DFT results

At the HSE06 level, Si_Ga in AlGa₄Ir (I4/mcm, No. 140) (1/16 substitution) shows an energy of substitution of 0.05 eV.
According to HSE06, Hf substituting for Pb in rock-salt PbSe (Fm-3m) (1 in 16) (remark: doubtful: it includes the strain energy of another functional's geometry) has an energy of substitution of -0.20 eV.
According to LDA, Bi_Se (next to 4 Zn) in ordered Hg₀.₂₅Zn₀.₇₅Se₀.₅Te₀.₅ (P3m1, No. 156) (1/8 substitution) (remark: doubtful: it includes the strain energy of another functional's geometry) has an energy of substitution of 2.39 eV.
At the BEEF-vdW level, Pt_Ni in awaruite (FeNi₃) (1/24 substitution) (remark: doubtful: it includes the strain energy of another functional's geometry) shows an energy of substitution of -0.18 eV.
According to r²SCAN-L, Hf_Sb in ordered BiSbS₀.₅Te₂.₅ (P1̄, No. 2) (1/6 substitution) (remark: doubtful: it includes the strain energy of another functional's geometry) has an energy of substitution of -2.58 eV.
According to r²SCAN+D3(BJ)-ATM, S_O in Ba₂BiKO (P2/m, No. 10) (1/6 substitution) has an energy of substitution of 1.59 eV.
According to r²SCAN, Sn_Ge in GeSi₁₁ (C222, No. 21) (1/4 substitution) has an energy of substitution of 0.56 eV.
According to PET-OMat-S (machine-learned potential), Zn_In in Ga₅InSb₆ (P1, No. 1) (1/4 substitution) has an energy of substitution of 0.01 eV.
At the vdW-DF level, Mn_Ta in L12 Ir₃Ta (Pm3̄m, No. 221) (1/8 substitution) (remark: doubtful: it includes the strain energy of another functional's geometry) shows an energy of substitution of 2.03 eV.
According to GGA-PBEsol, Mg substituting for Ag in CsAgTeS3 (P21/c) (1 in 4) (remark: doubtful) has an energy of substitution of -1.80 eV.
At the GGA-PBEsol level, O_N (6-fold site) in Ca₃N₈Ta₃W (R3̄m, No. 166) (1/16 substitution) shows an energy of substitution of -1.87 eV.
At the r²SCAN level, Pb_Cu in stannite Cu₂HgSiTe₄ (I4̄2m, No. 121) (1/10 substitution) shows an energy of substitution of 1.21 eV.
According to GGA-PBEsol, Bi_Cd in cinnabar-phase CdTe (1/12 substitution) (remark: doubtful) has an energy of substitution of 0.80 eV.
At the r²SCAN+rVV10 level, Te_I in CaI₆Mn₂ (P3̄1m, No. 162) (1/18 substitution) shows an energy of substitution of 1.99 eV.
According to GGA-PBEsol, S_C in B₂CLu (Pbam, No. 55) (1/8 substitution) has an energy of substitution of 1.65 eV.
According to optB88-vdW, Al_Ga (site 3 of 4) in ordered GaSe₀.₂₅S₀.₇₅ (P6̄m2, No. 187) (1/32 substitution) (remark: doubtful: it includes the strain energy of another functional's geometry) has an energy of substitution of -0.89 eV.
At the r²SCAN+D3(BJ)-ATM level, Si_P in NOP (P3₂, No. 145) (1/18 substitution) (remark: doubtful: it includes the strain energy of another functional's geometry) shows an energy of substitution of -0.06 eV.
At the HSE06 level, Si_Cr in cubic Laves phase Cr₂Ti (1/16 substitution) shows an energy of substitution of -2.39 eV.
At the r²SCAN level, Gd substituting for Ta in LaTaO4 (Cmc21) (1 in 4) (remark: doubtful: it includes the strain energy of another functional's geometry) shows an energy of substitution of 3.53 eV.
According to PET-OMAD-S (machine-learned potential), Ru_Si in Co₃Si (P6₃/mmc, No. 194) (1/6 substitution) has an energy of substitution of 1.95 eV.
According to TM, Pd_Ge in orthorhombic GeMgN₂ (Pna2₁, No. 33) (1/8 substitution) (remark: doubtful: it includes the strain energy of another functional's geometry) has an energy of substitution of 5.74 eV.
According to r²SCAN, Se_As in ordered In₀.₂₅Al₀.₇₅As₀.₂₅Sb₀.₇₅ (P1, No. 1) (1/4 substitution) (remark: doubtful) has an energy of substitution of 0.50 eV.
According to GGA-PBEsol, Te_Sb in Cs₂SbTl (Imm2, No. 44) (1/9 substitution) has an energy of substitution of -0.98 eV.
At the GGA-PBEsol level, S substituting for Te in PdTe2 (Pa-3) (1 in 16) (remark: doubtful: it includes the strain energy of another functional's geometry) shows an energy of substitution of 0.52 eV.
At the LAK level, Br_O in rhombohedral CdO₃Sn (1/24 substitution) (remark: doubtful: it includes the strain energy of another functional's geometry) shows an energy of substitution of 4.07 eV.
According to MACE-MPA-0 (machine-learned potential), Fe_Rh (next to 8 Rh and 4 Ru) in Rh₅Ru₄ (I4/mmm, No. 139) (1/15 substitution) has an energy of substitution of 0.16 eV.
According to rMS-RPBEl, Sb_Si (site 2 of 2) in Pd₂Si (P31m, No. 157) (1/9 substitution) (remark: doubtful: it includes the strain energy of another functional's geometry) has an energy of substitution of 0.66 eV.
According to r²SCAN, Te_Sb in GaSb (1/16 substitution) (remark: doubtful) has an energy of substitution of 0.50 eV.
According to r²SCAN, Hg_Ga in Ga₆RuSr₂ (P3̄, No. 147) (1/18 substitution) has an energy of substitution of 0.35 eV.
At the LDA level, Cl_S (site 2 of 3) in ordered Mg₀.₅Cd₀.₅S₀.₇₅Se₀.₂₅ (P3m1, No. 156) (1/12 substitution) shows an energy of substitution of 1.13 eV.
At the HSE06 level, P substituting for O (site 2 of 3) in Ru2O5 (C2/c) (1 in 20) (remark: doubtful: it includes the strain energy of another functional's geometry) shows an energy of substitution of -2.00 eV.
According to SevenNet-l3i5 (machine-learned potential), Al_Hf in 1T-HfTe₂ (P3̄m1, No. 164) (1/9 substitution) (remark: doubtful: it includes the strain energy of another functional's geometry) has an energy of substitution of 1.47 eV.